Calculations on an O atom (bonded to 1 Ga and 2 Zn; 3.75 Å from the defect) at an O vacancy (charge +2; the missing O was bonded to 1 In, 1 Ga and 1 Zn; nearest metals In at 2.3 Å, Zn at 2.4 Å, Ga at 2.7 Å, Zn at 2.9 Å and Zn at 3.5 Å) in low-density amorphous structure of InGaZnO4 at 4.75 grams per cubic centimetre with r²SCAN (remark: not checked against measurements; a learned potential made the glass; includes a lasting rearrangement of the glass; without the cell's charged background, about 0.2 eV higher per unit of positive charge; with the core hole its sign may differ) yield an initial-state ΔBE(O 1s) vs. the O mean in the defect-free film of 0.10 eV and an initial-state O 1s core-level shift (CLS) from the same atom's binding energy in the pristine structure of -0.03 eV.